Simulation summary

## bare W(110) versus amorphous Si3N4 with 4.3 NH2 and 4.3 NH per nm², initial uptake of MoCl5 after the inhibitor (dimethylamino)trimethylsilane (100 Pa; a layer with a one-molecule gap in each cell wherever it stays), precursor pressure at the surface 10 Pa
transition-state theory on r2SCAN+rVV10 (no better than guessing on published processes) results
remark: this method missed its lab check on sticking probabilities; first steps on ideal surfaces, not a film's selectivity; one patch of a glass that a learned potential made; the slab has a lower form; this approach missed its lab check on selectivity; uptake on Si3N4 may be too high; uptake on W(110) may be too high
log10 of the uptake rate on W(110) over that on Si3N4 (250 °C): 0.0
log10 of the uptake rate on W(110) over that on Si3N4 (400 °C): 0.1
log10 of the uptake rate on W(110) over that on Si3N4 (550 °C): 0.5